First-principles data

Within DFT-HSE06, an As dangling bond (backed by one As, one Ga and one In) with O in place of the As near the interface of Al₂O₃ on As-terminated In₀.₅Ga₀.₅As(001) (in In₀.₅Ga₀.₅As, 1.3 Å from the lower As-terminated In₀.₅Ga₀.₅As(001)/Al₂O₃ interface (no. 2)) (remark: one site in one model; one charge is only metastable; the defect moves or rebonds away from this site; this method missed its lab check) is found to have a +2/0 CTL relative to the In₀.₅Ga₀.₅As VBM of -0.60 eV and a -1/-2 CTL relative to the In₀.₅Ga₀.₅As VBM of 0.57 eV.
a V_As–H complex near the pseudomorphic In₀.₅Ga₀.₅As/InP(001) interface (at a depth of 0.8 Å in the In₀.₅Ga₀.₅As from interface 1) was studied in HISS (remark: one site in one model; its depth differs with its charge; the same calculation in HSE06 missed its lab check), where its +2/0 CTL relative to the In₀.₅Ga₀.₅As VBM equals 0.34 eV.